Sr2ZnO3 (C2/c), (001) surface, 17.7 Å film; GGA-PBEsol; CBM depth below vacuum: 2.34 eV
(10-10) Cs3ClBr2 surface (P-3m1), d_slab = 4.3 Å; r²SCAN; CBM depth below vacuum: 1.08 eV
(101) AuGaSe2 surface (I-42m), d_slab = 10.3 Å; r²SCAN; CBM depth below vacuum: 4.11 eV
Ga3TeSeS, Al_{Ga} defect (next to 1 Ga and 3 Se) in a sheet, 1-in-18 replacement; HSE (remark: doubtful); CBM depth below vacuum: 3.38 eV